Simulation summary

Within r2SCAN, α-In2Se3-like monolayer In2S3 (at +4% biaxial strain, in a form with sixfold metals and the middle anion centred (AbCaB), on the polar form's lattice) (remark: not checked against measurements) is found to have a total-energy difference E − E(polar) of 255.50 meV per 5-atom cell.

Within r2SCAN+rVV10, single-layer In2Se3 (α-In2Se3 prototype) (at -4% biaxial strain, in a form with sixfold metals and the middle anion moved towards a lower metal, on the polar form's lattice) (remark: not checked against measurements) is found to have a total-energy difference E − E(polar) of -91.03 meV per 5-atom cell.

Within r2SCAN, α-In2Se3-like monolayer Ga2S3 (at +1% biaxial strain, in a form with sixfold metals and the middle anion moved along a lattice vector, on the polar form's lattice) (remark: not checked against measurements) is found to have a total-energy difference E − E(polar) of 54.00 meV per 5-atom cell.

α-In2Se3-like monolayer Ga2Se3 (at -4% biaxial strain, in a form with sixfold metals and the middle anion moved along a lattice vector, on the polar form's lattice) was studied in LDA (remark: not checked against measurements; the gap closes away from the polar form, so it's sensitive to the k-mesh), where its total-energy difference E − E(polar) equals 35.55 meV per 5-atom cell.